DFT results

Q: What does HSE06 give for monoclinic Cd5ZnS2Te4 (Cm) (+1.5% (001) biaxial strain)?
A: The longest distance from Zn to its first shell of neighbours is 2.374 Å and the strain normal to the (001) plane is -1.141 %.

Task: estimate the r2SCAN result for orthorhombic Ca4Mn3Zn (Pmm2).
Answer: longest distance from Zn to its first shell of neighbours 2.666 Å

Task: estimate the HSE06 result for Cd3Zn2Te4Se (Cm) (at 3 GPa).
Answer: longest distance from Zn to its first shell of neighbours 2.636 Å and change in volume -5.785 %

Task: estimate the r2SCAN result for FeZn13 (C2/m) (+2.4% biaxial strain in the (001) plane).
Answer: longest distance from Zn to its first shell of neighbours 3.079 Å and strain normal to the (001) plane -1.883 %

Task: estimate the r2SCAN result for Mg3Cd2Zn3O8 (Cm) (at 6 GPa).
Answer: longest distance from Zn to its first shell of neighbours 1.984 Å and change in volume -4.241 %

Q: What does r2SCAN give for orthorhombic CsMg3ZnPAs2 (Pmm2) (-1.5% (010) biaxial strain)?
A: The longest distance from Zn to its first shell of neighbours is 3.160 Å and the strain normal to the (010) plane is 0.547 %.

Task: estimate the r2SCAN result for orthorhombic Sc3Zn4Si4 (Immm) (uniaxially strained by -1.2% along [010]).
Answer: longest distance from Zn to its first shell of neighbours 2.871 Å and mean transverse strain 0.342 %

Task: estimate the r2SCAN result for orthorhombic MgPd4Zn2Ga (Cmmm).
Answer: longest distance from Zn to its first shell of neighbours 3.056 Å

Q: What does r2SCAN give for Hg3ZnS2Se2 (Cmm2) (-2% uniaxial strain along [100])?
A: The longest distance from Zn to its first shell of neighbours is 2.475 Å and the mean transverse strain is 0.675 %.

Task: estimate the r2SCAN result for triclinic MgCd2Zn2O5 (P1) (-3% (001) biaxial strain).
Answer: longest distance from Zn to its first shell of neighbours 1.996 Å and strain normal to the (001) plane 4.923 %

Task: estimate the r2SCAN result for BaCa2Zn11 (Immm).
Answer: longest distance from Zn to its first shell of neighbours 3.138 Å

Task: estimate the r2SCAN result for orthorhombic MgCd4Zn2Te7 (Imm2) (uniaxially strained by +1% along [100]).
Answer: longest distance from Zn to its first shell of neighbours 2.691 Å and mean transverse strain -0.315 %

Task: estimate the r2SCAN result for ZnSnBi2 (Pmmn) (-1% uniaxial strain along [001]).
Answer: longest distance from Zn to its first shell of neighbours 3.437 Å and mean transverse strain 0.374 %

Q: What does r2SCAN+rVV10 give for monoclinic MgZn2Cl6 (C2/m) (-1.5% (001) biaxial strain)?
A: The longest distance from Zn to its first shell of neighbours is 2.466 Å and the strain normal to the (001) plane is 1.578 %.

Q: What does HSE06 give for monoclinic Mg2SnZnO4 (P2/m) (under 16 GPa)?
A: The longest distance from Zn to its first shell of neighbours is 2.139 Å and the change in volume is -9.788 %.

Task: estimate the r2SCAN+D3(BJ) result for triclinic C5H12Cl2N4OZn (P-1) (under 1.5 GPa).
Answer: longest distance from Zn to its first shell of neighbours 2.267 Å and change in volume -8.773 %

Task: estimate the r2SCAN result for monoclinic Sr2AuZn (P2_1/m) (-1.5% (001) biaxial strain).
Answer: longest distance from Zn to its first shell of neighbours 2.650 Å and strain normal to the (001) plane 1.728 %

Q: What does HSE06 give for β-Zn2V2O7 (-1.5% (001) biaxial strain)?
A: The longest distance from Zn to its first shell of neighbours is 2.463 Å.

Task: estimate the r2SCAN result for orthorhombic Sr4In2Zn6Sn3Ge5 (Fmm2) (+1.5% (001) biaxial strain).
Answer: longest distance from Zn to its first shell of neighbours 2.871 Å and strain normal to the (001) plane -0.820 %

Q: What does r2SCAN give for Ba5ZnCd5 (Amm2) (+1% biaxial strain in the (001) plane)?
A: The longest distance from Zn to its first shell of neighbours is 2.837 Å and the strain normal to the (001) plane is -0.999 %.

Q: What does HSE06 give for orthorhombic MgZn3STe3 (Amm2) (uniaxially strained by +1% along [100])?
A: The longest distance from Zn to its first shell of neighbours is 2.698 Å and the mean transverse strain is -0.284 %.

Q: What does r2SCAN give for orthorhombic Zr2Zn3Al3 (Pmmm) (+0.75% (100) biaxial strain)?
A: The longest distance from Zn to its first shell of neighbours is 2.898 Å and the strain normal to the (100) plane is -0.435 %.

Q: What does r2SCAN give for monoclinic RhZn2Ga (P2_1/m) (-0.5% (001) biaxial strain)?
A: The longest distance from Zn to its first shell of neighbours is 2.850 Å and the strain normal to the (001) plane is 0.403 %.

Q: What does r2SCAN give for Zn8AlGa (C2/m) (-1% biaxial strain in the (001) plane)?
A: The longest distance from Zn to its first shell of neighbours is 2.825 Å and the strain normal to the (001) plane is 0.871 %.

Q: What does r2SCAN give for orthorhombic Ta2OsIr2NiZn2 (C222) (under 5 GPa)?
A: The longest distance from Zn to its first shell of neighbours is 2.956 Å and the change in volume is -1.884 %.

Task: estimate the r2SCAN result for Cd6MgZnS6Se2 (Fmm2) (+3.6% biaxial strain in the (010) plane).
Answer: longest distance from Zn to its first shell of neighbours 2.424 Å and strain normal to the (010) plane -3.198 %

Q: What does r2SCAN give for orthorhombic Cs2ZnCl3F2 (Amm2) (uniaxially strained by -0.5% along [010])?
A: The longest distance from Zn to its first shell of neighbours is 2.391 Å.

Q: What does r2SCAN give for orthorhombic AgZn5 (Cmmm) (uniaxially strained by -1.5% along [010])?
A: The longest distance from Zn to its first shell of neighbours is 2.788 Å and the mean transverse strain is 0.525 %.

Task: estimate the r2SCAN result for Sc6Zn6SnPb2 (C2/m) (at 3 GPa).
Answer: longest distance from Zn to its first shell of neighbours 2.896 Å and change in volume -3.521 %

Task: estimate the r2SCAN result for orthorhombic NiPdZn10 (Imm2).
Answer: longest distance from Zn to its first shell of neighbours 2.796 Å

Q: What does HSE06 give for Cu2ZnSnS4 (Pmn21)?
A: The longest distance from Zn to its first shell of neighbours is 2.365 Å.

Task: estimate the r2SCAN result for monoclinic MgZnO2 (C2/m) (under 16 GPa).
Answer: longest distance from Zn to its first shell of neighbours 2.096 Å and change in volume -7.200 %